Computed values

crystal; system; functional; remark; result
the reaction N2H4* → 2 NH2* on Rh(100); -; harmonic transition-state theory on rev-vdW-DF2; this method missed its lab check on barriers; "log10(k_1/s⁻¹), forward step, T = 200 °C 9.9; log10(k_1/s⁻¹), forward step, T = 300 °C 10.6; log10(k_1/s⁻¹), forward step, T = 400 °C 11.0; log₁₀(k_−1/s⁻¹), reverse step, per site with θ = 1 for each reacting adsorbate, T = 300 °C -6.2; log10 of the probability of reaction per surface impingement from the gas at 300 °C 0.0"
the reaction O3* → O2* + O* on Ir(111) precovered with 7.8 CO per nm²; 1.03 nm² cell; harmonic transition-state theory on RPBE//rev-vdW-DF2; "the layer rearranges into a higher form than its reference, and a lower one may exist; an adsorbed state may be short-lived; it may split as it lands; no saddle, as the path falls straight to the products"; "log10(k_1/s⁻¹), forward step, T = 200 °C 12.6; log10(k_1/s⁻¹), forward step, T = 300 °C 12.6; log10(k_1/s⁻¹), forward step, T = 400 °C 12.7"
Ru(CO)4* + O* → Ru(CO)3* + CO2* on Ru(0001) (10.1 O/nm² precoverage); 1.59 nm² cell; harmonic transition-state theory on rev-vdW-DF2; "this method missed its lab check on clean surfaces' barriers; a ligand is bound by another atom than usual; the barrier may be too high, as the path starts above the reactants' lowest state; the barrier may be too low, as DFT didn't follow the whole path; DFT didn't follow the whole path; may be too fast, as any rise to the separated fragments isn't counted"; "log10 of the forward rate constant in site⁻¹ s⁻¹ at 200 °C and unit coverages -9.5; log10 of the forward rate constant in site⁻¹ s⁻¹ at 300 °C and unit coverages -5.4; log10 of the forward rate constant in site⁻¹ s⁻¹ at 400 °C and unit coverages -2.5"